Simulation summary

tetragonal ZrRh2Li in P4/mmm, #123 | TPSS | cell volume per atom 15 Å3/atom
tetragonal PtRh4Ti5 in P4/mmm, #123 | HSE06 | formation energy -0.9 eV per atom
Cs2SeI4 in I4/mmm, +3% biaxial strain in the (001) plane, other dimensions held | PBEsol | lowest Γ-point phonon frequency excluding acoustic modes (imaginary reported as negative) 17.48 cm⁻¹ | ε_∞ (isotropic average) 3.708 | mean long-wavelength refractive index 1.926
tetragonal SrAuGa3 in I4mm, #107 | PBEsol | intrinsic resistivity at 300 K 15 μΩ-cm
MgHfZnGa in Pmmm | PET-OMat-S (machine-learned potential) | formation energy -0.3 eV per atom
monoclinic MoTiSe2Te2 in P2/m, #10, at the lattice parameters of HfTiSe2Te2 | LDA (VWN) | magnetic moment 0.1 μB per atom
orthorhombic ZnPt2In in Pmm2, #25 | r²SCAN | cell volume per atom 16 Å3/atom
rhombohedral LiYSSe in R3m, #160 | PBEsol | average electron effective mass 0.42 m₀